compound & symmetry & case & method & remark & result \\
\hline
baddeleyite-type hafnium oxide & - & Cr interstitial (Cr$_\text{i}$) & r2SCAN with HSE06 band edges & - & transition level above valence band (+5/+4) 0.15 eV; transition level below conduction band (+5/+4) 5.54 eV; transition level above valence band (+4/+3) 0.84 eV; transition level below conduction band (+4/+3) 4.85 eV; transition level above valence band (+3/+2) 2.15 eV; transition level below conduction band (+3/+2) 3.53 eV \\
triclinic Na$_{2}$Ba$_{2}$UO$_{2}$S$_{4}$ & P-1, #2 & Na vacancy (VNa) & DD-RSH-CAM & further charges may be stable & transition level above valence band (0/-1) 0.87 eV; transition level below conduction band (0/-1) 2.79 eV \\
double perovskite Sr$_{2}$ZnMoO$_{6}$ & I4/m, #87 & Tb incorporated on the Sr sublattice (TbSr) & HSE06 & further charges may be stable; 4f levels left out & transition level above valence band (+1/0) 3.06 eV; transition level below conduction band (+1/0) 0.58 eV \\
ZnTa2O6 & Pbcn & N on O's site, site 8d at 0.24 0.21 0.07 & HSE06 & - & transition level above valence band (+1/0) 1.35 eV; transition level below conduction band (+1/0) 3.30 eV; transition level above valence band (0/-1) 1.56 eV; transition level below conduction band (0/-1) 3.10 eV \\
β-silicon nitride & - & N vacancy (VN), 2c site (1/3, 2/3, 0.25) & DD-RSH-CAM & further charges may be stable & transition level above valence band (+1/0) 3.59 eV; transition level below conduction band (+1/0) 3.33 eV; transition level above valence band (0/-1) 4.00 eV; transition level below conduction band (0/-1) 2.92 eV; transition level above valence band (-1/-2) 6.02 eV; transition level below conduction band (-1/-2) 0.90 eV \\
orthorhombic Ag$_{2}$GeTe$_{2}$S & Cmc2$_{1}$, #36 & Sr incorporated on the Ag sublattice (SrAg) & HSE06 & - & transition level above valence band (+1/0) 0.53 eV; transition level below conduction band (+1/0) 0.15 eV; transition level above valence band (0/-1) 0.53 eV; transition level below conduction band (0/-1) 0.15 eV \\
CdZn3Se4 & P-43m & Er on Cd's site & HSE06 & 4f levels left out & transition level above valence band (+1/0) 2.08 eV; transition level below conduction band (+1/0) 0.02 eV \\
alpha-alumina & R-3c, #167 & Na incorporated on the Al sublattice (NaAl) & HSE06 & further charges may be stable & transition level above valence band (0/-1) 0.76 eV; transition level below conduction band (0/-1) 7.34 eV; transition level above valence band (-1/-2) 1.60 eV; transition level below conduction band (-1/-2) 6.49 eV \\